MgLaPt [P31m], neutral N interstitial, 27-atom cell, from the pure elements by rev-vdW-DF2 (remark: doubtful: it includes the strain energy of another functional's geometry) => defect formation energy -1.04 eV
Ga$_3$AlN$_3$P [P3m1], neutral antisite Al on the Ga sublattice (site 2 of 6), 48-atom cell, from the pure elements by DFT (PBEsol) => defect formation energy -0.76 eV
ordered Hf$_{0.25}$Zr$_{0.75}$Se$_2$ [R$\bar{3}$m], neutral antisite Hf on the Zr sublattice, 24-atom cell, from the pure elements by PET-OMAD-S+D3(BJ) (machine-learned potential) => defect formation energy 0.05 eV
LaAlTa$_2$O$_8$ [Cm], neutral Al vacancy, 48-atom cell, from the pure elements by MACE-MPA-0+D3(BJ) (machine-learned potential) => defect formation energy 7.76 eV
YNi$_4$As$_2$ [P4$_2$/mnm], neutral Y vacancy, 28-atom cell, from the pure elements by HSE06 hybrid DFT (remark: doubtful: it includes the strain energy of another functional's geometry) => defect formation energy 4.11 eV
TiTaAl4 [I-4m2], neutral Al vacancy (next to 8 Al and 4 Ta), 24-atom cell, from the pure elements by PET-OMAD-S (machine-learned potential) => defect formation energy 1.73 eV
Ta2Pt9Ag [P4/mmm], neutral Pt vacancy (site 2 of 4), 24-atom cell, from the pure elements by DFT (PBEsol) => defect formation energy 2.17 eV
In$_2$Ga$_2$S$_3$Se [R3m], neutral S vacancy (site 2 of 3), 32-atom cell, from the pure elements by r²SCAN+D4 => defect formation energy 2.57 eV
RaHfS$_3$ [Amm2], neutral F interstitial, 30-atom cell, from the pure elements by AM05 (remark: doubtful: it includes the strain energy of another functional's geometry) => defect formation energy -1.90 eV
Mg3RhAl3Si2 [P31m], neutral Mg-on-Al antisite, 54-atom cell, from the pure elements by HSE06 hybrid DFT (remark: doubtful: it includes the strain energy of another functional's geometry) => defect formation energy 0.63 eV
Sr$_2$Pd$_3$AlSi$_4$ [P$\bar{4}$m2], neutral Al interstitial, 30-atom cell, from the pure elements by SevenNet-l3i5 (machine-learned potential) (remark: doubtful: the cell, or its vacuum, may be too small for this result) => defect formation energy 1.15 eV
ordered Ge$_{0.3125}$Si$_{0.6875}$ [P3m1], neutral Ge vacancy (site 2 of 5), 64-atom cell, Si-rich by DFT (PBEsol) => defect formation energy 2.45 eV
RaMnTeO$_6$ [P312], neutral Xe interstitial, 27-atom cell, from the pure elements by r²SCAN+rVV10 (remark: doubtful: it includes the strain energy of another functional's geometry) => defect formation energy 4.24 eV
CsNaHgTe$_2$ [I$\bar{4}$m2], neutral Hg vacancy, 45-atom cell, from the pure elements by DFT-LDA (remark: doubtful: it includes the strain energy of another functional's geometry) => defect formation energy 1.90 eV
Sc$_4$As$_3$Se [Cmmm], neutral As vacancy (site 1 of 2), 32-atom cell, from the pure elements by HSE06 hybrid DFT (remark: doubtful: it includes the strain energy of another functional's geometry) => defect formation energy 3.94 eV
Ba$_2$S [P4/nmm], neutral Ba vacancy (13-fold site), 24-atom cell, S-rich by DFT (PBEsol) => defect formation energy -0.76 eV